Calculated properties

formula  symmetry  system  experiment  functional  remark  result
Ni₂CoCuIn₂  P3m1  -  -  vdW-DF2  -  density of states N(E) averaged over approximately E_F ± 0.2 eV 0.626 states/eV per atom; spin polarisation near the Fermi level -3.50 %; highest spin moment of any atom 0.506 μB
Y₂Se₃  Ia-3  -  -  MACE-MPA-0 (machine-learned potential)  -  enthalpy of formation -1.89 eV per atom
TiRh₄Zn₂Ge  P4/mmm  +2% biaxial strain in the (001) plane  -  DFT-PBEsol  -  atomic volume 13.6 Å³ per atom
Pd₂Rh₂Cu  Cmcm  -  -  SevenNet-0 (machine-learned potential)  -  atomic volume 14.3 Å³ per atom
W₂IrPt  Pmmm  -  -  DFT-PBEsol  -  lowest zone-center optical phonon frequency (negative if imaginary) 110.1 1/cm
Fe₄IrPdGe₂  P-4m2  -  -  DFT-r2SCAN  -  computed VBM–CBM gap 0.00 eV
Heusler ZrRu₂Sn  -  -  -  DFT-PBEsol  -  enthalpy of formation -0.61 eV per atom
AlB2-type TaB₂  P6/mmm  -  -  DFT-PBEsol  -  density of states N(E) averaged over approximately E_F ± 0.2 eV 0.326 states/eV per atom; mean magnitude of the group velocity on the Fermi surface 8.903 10⁵ m/s
MgZnHg₂Te₄  I-42m  +2% biaxial strain in the (001) plane  -  DFT-r2SCAN  -  elastic strain energy 3.537 meV/atom; avg. in-plane stress (+ = tension) 0.842 GPa
orthorhombic perovskite BiInO₃  Pna2₁  +2.25% biaxial strain in the (100) plane  -  DFT-HSE06  -  computed VBM–CBM gap 4.15 eV
BaAgCrTe3  P21/m  spins ferromagnetic  -  DFT-HSE06  doubtful: it includes the strain energy of another functional's geometry  enthalpy of formation -0.92 eV per atom
CuNbO₃  C2/m  +0.5% uniaxial strain along [001]  -  DFT-r2SCAN  -  elastic strain energy 0.010 meV/atom; uniaxial stress (+ tensile, − compressive) 0.396 GPa
Ni₂CoGaO₆  R3  +1% biaxial strain in the (0001) plane  -  DFT-HSE06  -  highest spin moment of any atom 1.630 μB
K₂CaTa₂O₇  I4/mmm  -  -  DFT-PBEsol  without LO-TO splitting  ω_max(Γ) 800 1/cm
RhNiAl  Fmmm  -  -  DFT-r2SCAN  -  density of states N(E) averaged over approximately E_F ± 0.2 eV 0.616 states/eV per atom
Sr₂LuFeO₆  Fm-3m  -  -  DFT-r2SCAN  not the ground state  lattice parameter a 7.976 Å; calculated density 6.572 g/cm^3; mean nearest-neighbour distance 2.074 Å; shortest Lu nearest-neighbour distance 2.138 Å; maximum distance from Lu to its first-shell neighbors 2.138 Å
VNb₂Si₂C₅  P3m1  -  -  vdW-DF2  -  density of states N(E) averaged over approximately E_F ± 0.2 eV 0.657 states/eV per atom
Cd3Hg2Zn3S8  P3m1  -  -  Stillinger-Weber (force field)  -  isotropic shear modulus μ (Hill approximation) 34.58 GPa; modulus of elasticity (Hill average) 90.39 GPa; elastic constant C11 129.8 GPa; elastic constant C12 54.12 GPa; elastic constant C13 50.94 GPa; elastic constant C33 130.6 GPa
CdAlNO  Pmc2₁  -  -  LAK  -  conduction-band effective mass 0.26 m₀
Ga6PAs5  C2  +3% uniaxial strain along [100]  -  GW (G0W0 from PBEsol)  -  computed lowest direct bandgap 1.177 eV
K₃Mg₂F₇  I4/mmm  -3% biaxial strain in the (001) plane, other dimensions held  -  DFT-PBEsol  -  conduction-band effective mass 0.56 m₀
SbVO4  I41/a  -  -  PET-OMAD-S+D3(BJ) (machine-learned potential)  -  lowest zone-center optical phonon frequency (negative if imaginary) -87.80 1/cm
In₃Ga₄SbAs₆  Cm  -1% biaxial strain in the (001) plane  -  DFT-r2SCAN  -  atomic volume 25.6 Å³ per atom
La₂Pt₂Pd₄B  I4/mmm  -2% biaxial strain in the (001) plane  -  DFT-r2SCAN  -  lattice parameter a 5.947 Å; lattice parameter c 8.771 Å; calculated density 11.82 g/cm^3; mean nearest-neighbour distance 2.355 Å; shortest La nearest-neighbour distance 2.974 Å; maximum distance from La to its first-shell neighbors 3.040 Å
La3LuCo4Sn2  Amm2  at 3 GPa  -  PET-OMat-S (machine-learned potential)  -  atomic volume 20.7 Å³ per atom
MnFe₁₁Ag₄Pd₂Ni₂  I4mm  -  -  DFT-r2SCAN  -  total magnetic moment per atom 1.95 μB per atom
Nb₃MoRu₂  P4/mmm  +1.5% uniaxial strain along [001]  -  revTPSS  -  elastic strain energy 2.908 meV/atom; uniaxial stress (+ tensile, − compressive) 4.103 GPa
YbMnSb₂  P4/nmm  spins parallel  -  DFT-PBEsol  -  atomic volume 21.8 Å³ per atom
Ga₂Al₃As₄Sb  Imm2  -  -  DFT-HSE06  -  computed lowest direct bandgap 1.565 eV
rutile NbO₂  -  -  NbO2 (tetragonal, I41/a): transverse speed of sound = 4.069 km/s (298 K, Hill average from single-crystal constants, ultrasonic pulse), Debye temperature = 597.1 K (298 K, from elastic constants, Hill average from single-crystal constants, ultrasonic pulse)  HISS  -  polycrystalline transverse sound velocity 4.540 km s⁻¹; elastic-constant Debye temperature T_D 669.0 K
Sc₅BiSe₄  Immm  -  -  PET-OMat-S (machine-learned potential)  -  enthalpy of formation -1.36 eV per atom
AgPtAu₆  I4/mmm  +0.75% biaxial strain in the (110) plane  -  DFT-PBEsol  doubtful  density of states N(E) averaged over approximately E_F ± 0.2 eV 0.311 states/eV per atom; elastic strain energy 0.792 meV/atom